Computed values

rev-vdW-DF2 run on dissociation of adsorbed Al(C2H5)Cl into adsorbed Al(C2H5) and Cl on the Al/Ru-terminated RuAl(110) surface (remark: this method puts whole depositions too far uphill) finished: ΔE_rxn (species adsorbed separately) = -0.03 eV
rev-vdW-DF2 run on COOH(a) → CO(a) + OH(a) on the iridium (100) surface (remark: not checked against measurements) finished: ΔE_rxn (species adsorbed separately) = -0.66 eV
r²SCAN+rVV10//rev-vdW-DF2 run on elementary step SiH2I2* → SiH2I* + I* on CoSi2(111) (Si termination) with CO pre-adsorbed at 3.6 per nm², 1.12 nm² cell (remark: not checked against measurements) finished: ΔE_rxn (species adsorbed separately) = -1.01 eV
RPBE//rev-vdW-DF2 run on reaction ZrCp2* → Zr(Cp)* + (Cp)* on Al-terminated D023-ZrAl3(110) (remark: this method puts whole depositions too far uphill) finished: ΔE_rxn (species adsorbed separately) = -0.78 eV